Buckingham (force field) run on anatase titanium dioxide [I4₁/amd], at a pressure of 6 GPa finished: ΔH relative to the CaF₂-type structure = -18.18 meV per atom